Calculated properties

[GGA-PBEsol] BaMgLa2O5 (Immm): energy of formation = -3.16 eV per atom
[GGA-PBEsol] Co2NiCu (I-4m2): bulk modulus = 217 GPa